DFT results

| Formula | Symmetry | Case | Functional | Remark | Result |
|---|---|---|---|---|---|
| Mn7ZnN2 | P4/mmm | (101) surface, ending in half a plane of MnZn over Mn2N | DFT (r2SCAN) | - | tensile surface stress averaged over directions 1.3 N/m |
| Cu2SiTe3(010) surface | Cc | top layer CuSiTe2, then Cu2Te2 | r²SCAN+rVV10 | - | empty surface states below conduction bottom 0.19 eV; tensile surface stress averaged over directions 0.7 N/m |
| CaMn2O6S2Sr4 | P-4m2 | neutral Ca vacancy defect, Ca-rich conditions | DFT (r2SCAN) | - | unrelaxed formation energy 5.74 eV; change of net moment -2 μB |
| cubic antiperovskite AgMn3N(110) surface | - | top layer half a layer of MnAgN, then 2 Mn | DFT (r2SCAN) | - | outer atoms move out from slab middle (Mn) 0.07 Å; outer atoms move out from slab middle (N) -0.06 Å; outer atoms move out from slab middle (Ag) -0.14 Å |
| Bi12O20Ti | I23 | O vacancy defect, 8c site (0.4, 0.4, 0.4) | r²SCAN with HSE06 band edges | further charges may be stable | transition level above valence band (+2/0) 3.15 eV; transition level below conduction band (+2/0) 0.38 eV |
| Pr2Mn3Sb4S12 | P-1 | (001) surface, ending in Sb (out of SbS) over S, S, S, Sb, Pr, S, S, Mn, S, S, Pr, Sb, S, S, S, Mn, SbS and SbS and, on the other side, ending in Mn over S (out of SbS) and SbS | DFT (r2SCAN) | - | mean surface energy 0.38 J/m²; empty surface states below conduction bottom 0.79 eV; mean tensile surface stress averaged over directions 0.0 N/m |
| Mn2Na14O9(0001) surface | P-3 | top layer 3 Na, then 3 O | r²SCAN+U | - | empty surface states below conduction bottom 0.18 eV; tensile surface stress averaged over directions 1.3 N/m |
| BN | - | Ca diffusing interstitially, zinc-blende, doubly positive | CCSD(T) embedded in RPA+ | In r2SCAN a form with the displaced host atom further from the guest, or the host further rearranged, lies up to 0.3 eV below the lowest compact form; this method missed its lab check | migration barrier (in all three dimensions) 2.17 eV |
| Bi4O12Ti3 | Pc | N substituting for O, 2a site at (0.36, 0.48, 1.0) | hybrid DFT (HSE06) | - | transition level above valence band (+3/+2) 0.85 eV; transition level below conduction band (+3/+2) 2.99 eV |
| PdSbU(10-10) surface | P63/mmc | top layer PdSb, then 2 U | DFT (r2SCAN) | - | moment within spheres of topmost atoms (U) 2.72 μB |
| CMoTa(001) surface | P4/nmm | top layer TaC, then Mo | DFT (r2SCAN) | - | surface energy 2.2 J/m² |
| ordered CdSnSb0.5P1.5(100) surface | C2 | top layer half a layer of P, then Cd, from the bulk band edges | hybrid DFT (HSE06) | - | electron affinity 4.6 eV |
| GeIrSe | P21 | Ir vacancy defect, 2a site at (0.28, 0.64, 0.04) | hybrid DFT (HSE06) | further charges may be stable | transition level above valence band (+1/-1) 0.79 eV; transition level below conduction band (+1/-1) 0.56 eV |
| D022 HfAl3 | I4/mmm | (101) surface, ending in half a plane of Al over Al and Hf | DFT (r2SCAN) | - | outer atoms move out from slab middle (Al) -0.19 Å |
| orthorhombic LaGaO3 | Pnma | (011) surface, ending in half a plane of O over half a plane of Ga, half a plane of O and LaO | DFT (r2SCAN) | - | filled surface states above valence top 0.55 eV; empty surface states below conduction bottom 0.40 eV; tensile surface stress averaged over directions 0.9 N/m |
| SeZn | - | F diffusing interstitially, singly negative | DFT (r2SCAN) | this method missed its lab check | migration barrier (in all three dimensions) 1.29 eV |
| Al2O3 | Pbcn | C substituting for O, position 8d, fractional coordinates 0.15, 0.39, 0.4, growth limit with the lowest E_form for this defect | r²SCAN with HSE06 band edges | - | formation energy with Fermi level at valence band top (charge +4) -5.58 eV; formation energy with Fermi level at valence band top (charge +3) -3.15 eV; formation energy with Fermi level at valence band top (charge +1) 1.70 eV; formation energy with Fermi level at valence band top (charge 0) 5.17 eV; formation energy with Fermi level at valence band top (charge -1) 8.61 eV; formation energy with Fermi level at valence band top (charge -2) 13.90 eV |
| As6O24SrZr4(0001) surface | R-3 | top layer Zr, then 3 O and 3 O | DFT (r2SCAN) | - | empty surface states below conduction bottom 0.35 eV; tensile surface stress averaged over directions 1.5 N/m |
| BiO4Ru(11-1) surface | C2/c | top layer O, then half a layer of Bi and O, from the bulk band edges | DFT (r2SCAN) | - | ionization potential 5.0 eV |
| alpha-SiZr | - | dilute Co solute | DFT (r2SCAN) | it replaces Si | heat of solution at saturation 0.75 eV; change of volume 0.3 Å³ per solute atom; solute moment 1.3 μB |
| 3R-MoSSe | - | F substituting for S, under the most favorable growth conditions for the defect | r²SCAN+rVV10 with HSE06 band edges | - | formation energy with Fermi level in mid gap 1.41 eV |
| BePd3(010) surface | Cmcm | top layer Pd, then 2 Pd | DFT (r2SCAN) | - | surface energy 1.5 J/m² |
| CuSb3Zr2(100) surface | P-4m2 | top layer half a layer of ZrSb2, then ZrCuSb | DFT (r2SCAN) | - | surface energy 1.2 J/m² |
| ordered In0.75Al0.25Sb | I-42m | Al vacancy defect, under the most favorable growth conditions for the defect | r²SCAN+rVV10 with HSE06 band edges | - | formation energy with Fermi level at valence band top (charge -1) 2.46 eV; formation energy with Fermi level at valence band top (charge -2) 2.81 eV; formation energy with Fermi level at valence band top (charge -3) 3.39 eV |
| Ca2FN | Fd-3m | Mn substituting for Ca | r²SCAN with HSE06 band edges | - | transition level above valence band (0/-1) 1.83 eV; transition level below conduction band (0/-1) 1.17 eV; transition level above valence band (-1/-2) 2.45 eV; transition level below conduction band (-1/-2) 0.54 eV; transition level above valence band (-2/-3) 2.92 eV; transition level below conduction band (-2/-3) 0.07 eV |
| 4H-SiC | P63mc | Mg on Si's site next to N on C's site | hybrid DFT (HSE06) | - | transition level above valence band (+1/0) 0.29 eV; transition level below conduction band (+1/0) 2.85 eV; transition level above valence band (0/-1) 0.69 eV; transition level below conduction band (0/-1) 2.45 eV |
| wurtzite GaN | P63mc | Si on Ga's site next to interstitial F | DFT (r2SCAN) | - | metastable transition level above valence band (+1/0) -0.30 eV |
| zinc-blende BP | F-43m | Al substituting for B, under the most favorable growth conditions for the defect | r²SCAN with HSE06 band edges | - | formation energy with Fermi level in mid gap 2.59 eV |
| ordered AgInSe0.5S1.5 | C2 | N substituting for Se | hybrid DFT (HSE06) | - | transition level above valence band (0/-1) 0.46 eV; transition level below conduction band (0/-1) 0.89 eV |
| Al2MgS4 | R-3m | Al vacancy defect | r²SCAN+rVV10 with HSE06 band edges | further charges may be stable | transition level above valence band (+1/0) 0.85 eV; transition level below conduction band (+1/0) 2.13 eV; transition level above valence band (0/-1) 0.97 eV; transition level below conduction band (0/-1) 2.01 eV; transition level above valence band (-1/-3) 1.60 eV; transition level below conduction band (-1/-3) 1.38 eV |
| NiSiV | Pnma | Ni and V on each other's sites, charge: 0 | DFT (r2SCAN) | - | energy to exchange two nearby atoms 1.86 eV |
| BNa2O3Rb | Pmmn | Be substituting for B | r²SCAN with HSE06 band edges | further charges may be stable | zero phonon line (electron capture at charge 0) 2.63 eV; relaxation energy (electron capture at charge 0) 1.21 eV; mean phonon energy (electron capture at charge 0) 71 meV; lower bound on the Huang Rhys factor (electron capture at charge 0) 17.1; classical barrier to nonradiative capture (electron capture at charge 0) 0.42 eV; emission peak if radiative (electron capture at charge 0) 1.42 eV |